{"compound": "alpha-As", "system": "+1.5% uniaxial strain along [11-20]", "method": "rVV10", "electronic DOS in a window of about ±0.2 eV centered on the Fermi energy [states/eV per atom]": 0.111, "E(ε) − E(0) [meV per atom]": 1.195, "uniaxial stress (tension positive) [GPa]": 1.097}
{"compound": "NbPt5Pd2", "space_group": "I4/mmm, No. 139", "method": "DFT (r2SCAN)", "electronic DOS in a window of about ±0.2 eV centered on the Fermi energy [states/eV per atom]": 0.901}
{"compound": "Co2Ag2Ir3", "space_group": "Cm, No. 8", "system": "+1.6% biaxial strain in the (001) plane, other dimensions held", "method": "hybrid DFT (HSE06)", "remark": "doubtful: the cell isn't fully relaxed", "electronic DOS in a window of about ±0.2 eV centered on the Fermi energy [states/eV per atom]": 0.361, "spin polarization ratio near the Fermi energy [%]": 6.30, "max. atomic spin moment m_s [μ_B]": 2.417, "E(ε) − E(0) [meV per atom]": 2.756, "mean in-plane stress (negative in compression) [GPa]": 5.812}
{"compound": "TaTiNbMo5", "space_group": "I4mm, No. 107", "method": "r2SCAN+SOC", "electronic DOS in a window of about ±0.2 eV centered on the Fermi energy [states/eV per atom]": 0.650}
{"compound": "PdCu", "space_group": "R-3m", "system": "at 9 GPa", "method": "hybrid DFT (HSE06)", "electronic DOS in a window of about ±0.2 eV centered on the Fermi energy [states/eV per atom]": 0.290, "mean carrier speed at the Fermi energy [10⁵ m/s]": 10.31}
{"compound": "La4Ag2PbGa", "space_group": "R-3m", "method": "BEEF-vdW", "electronic DOS in a window of about ±0.2 eV centered on the Fermi energy [states/eV per atom]": 1.044}
{"compound": "TiRu3", "space_group": "Pm-3m, No. 221", "method": "DFT (PBEsol)", "electronic DOS in a window of about ±0.2 eV centered on the Fermi energy [states/eV per atom]": 1.157, "mean carrier speed at the Fermi energy [10⁵ m/s]": 4.315, "Young's modulus (Voigt–Reuss–Hill average) [GPa]": 308.9, "elastic modulus C11 [GPa]": 380.1, "elastic modulus C12 [GPa]": 220.7, "elastic modulus C44 [GPa]": 152.9}
{"compound": "CoCu3", "space_group": "Cmmm", "method": "DFT (r2SCAN)", "electronic DOS in a window of about ±0.2 eV centered on the Fermi energy [states/eV per atom]": 0.434, "mean carrier speed at the Fermi energy [10⁵ m/s]": 5.006, "spin polarization ratio near the Fermi energy [%]": -37.55, "G_VRH [GPa]": 59.02, "Young's modulus (Voigt–Reuss–Hill average) [GPa]": 158.1, "max. atomic spin moment m_s [μ_B]": 1.962}
{"compound": "La2CoNiCu2Si4", "space_group": "P4mm, No. 99", "system": "+1.5% biaxial strain in the (110) plane", "method": "DFT (r2SCAN)", "remark": "doubtful", "electronic DOS in a window of about ±0.2 eV centered on the Fermi energy [states/eV per atom]": 0.502}
{"compound": "ZrIr2Au", "space_group": "P4/mmm, No. 123", "system": "-2% uniaxial strain along [001]", "method": "v2-sregTM", "electronic DOS in a window of about ±0.2 eV centered on the Fermi energy [states/eV per atom]": 0.731, "mean carrier speed at the Fermi energy [10⁵ m/s]": 3.493}
{"compound": "Ta2Co", "space_group": "I4/mcm, No. 140", "system": "+2% biaxial strain in the (110) plane, other dimensions held", "method": "TM", "remark": "doubtful: the average over energy may be far from the value at the Fermi level itself, and can even change the other way", "electronic DOS in a window of about ±0.2 eV centered on the Fermi energy [states/eV per atom]": 0.942}
{"compound": "TiMnAs", "space_group": "P-62m, No. 189", "system": "spins parallel", "method": "AM05", "remark": "doubtful: the average over energy may be far from the value at the Fermi level itself, and can even change the other way", "electronic DOS in a window of about ±0.2 eV centered on the Fermi energy [states/eV per atom]": 0.742}
{"compound": "MoAg", "space_group": "R-3m, No. 166", "method": "DFT (LDA)", "electronic DOS in a window of about ±0.2 eV centered on the Fermi energy [states/eV per atom]": 0.744, "mean carrier speed at the Fermi energy [10⁵ m/s]": 5.953}
{"compound": "Fe3Co4Sn2", "space_group": "P-3m1", "method": "DFT (PBEsol)", "electronic DOS in a window of about ±0.2 eV centered on the Fermi energy [states/eV per atom]": 0.830, "spin polarization ratio near the Fermi energy [%]": -52.05, "max. atomic spin moment m_s [μ_B]": 2.892}
{"compound": "hexagonal NiS", "system": "-1.5% biaxial strain in the (0001) plane", "method": "DFT (LDA)", "electronic DOS in a window of about ±0.2 eV centered on the Fermi energy [states/eV per atom]": 0.592, "mean carrier speed at the Fermi energy [10⁵ m/s]": 3.759, "E(ε) − E(0) [meV per atom]": 4.740, "mean in-plane stress (negative in compression) [GPa]": -4.155}
{"compound": "Ta2Cr3C2N3", "space_group": "P3m1, No. 156", "system": "-1.5% biaxial strain in the (0001) plane", "method": "DFT (PBEsol)", "electronic DOS in a window of about ±0.2 eV centered on the Fermi energy [states/eV per atom]": 0.229, "E(ε) − E(0) [meV per atom]": 9.975, "mean in-plane stress (negative in compression) [GPa]": -11.68}
{"compound": "Mn6RuPd", "space_group": "Pm-3, No. 200", "method": "OFR2", "remark": "not the ground state; doubtful", "electronic DOS in a window of about ±0.2 eV centered on the Fermi energy [states/eV per atom]": 1.142, "spin polarization ratio near the Fermi energy [%]": -11.72, "max. atomic spin moment m_s [μ_B]": 3.498}
{"compound": "Cr4Fe", "space_group": "I4/m, No. 87", "method": "r2SCAN+rVV10", "electronic DOS in a window of about ±0.2 eV centered on the Fermi energy [states/eV per atom]": 0.794, "spin polarization ratio near the Fermi energy [%]": 33.02, "max. atomic spin moment m_s [μ_B]": 2.397}
{"compound": "CeRu2P2", "space_group": "I4/mmm, No. 139", "method": "DFT (LDA)", "electronic DOS in a window of about ±0.2 eV centered on the Fermi energy [states/eV per atom]": 0.908}
{"compound": "Ta3Cr5", "space_group": "Cmmm, No. 65", "system": "+3% uniaxial strain along [010]", "method": "DFT (LDA)", "electronic DOS in a window of about ±0.2 eV centered on the Fermi energy [states/eV per atom]": 0.688}
{"compound": "NdIrSb", "space_group": "I4_1md, No. 109", "system": "at 3 GPa", "method": "DFT (PBEsol)", "electronic DOS in a window of about ±0.2 eV centered on the Fermi energy [states/eV per atom]": 2.214, "spin polarization ratio near the Fermi energy [%]": 80.18, "max. atomic spin moment m_s [μ_B]": 2.984}
{"compound": "NbIrCo2", "space_group": "Amm2, No. 38", "system": "+1% uniaxial strain along [010]", "method": "mBEEF", "electronic DOS in a window of about ±0.2 eV centered on the Fermi energy [states/eV per atom]": 0.730}
{"compound": "Ir7Sn", "space_group": "Fm-3m, No. 225", "method": "revTPSS", "electronic DOS in a window of about ±0.2 eV centered on the Fermi energy [states/eV per atom]": 0.780}
{"compound": "Ta3MoN2", "space_group": "P3m1, No. 156", "system": "+1.5% biaxial strain in the (0001) plane", "method": "DFT (r2SCAN)", "electronic DOS in a window of about ±0.2 eV centered on the Fermi energy [states/eV per atom]": 0.506, "E(ε) − E(0) [meV per atom]": 4.839, "mean in-plane stress (negative in compression) [GPa]": 4.044}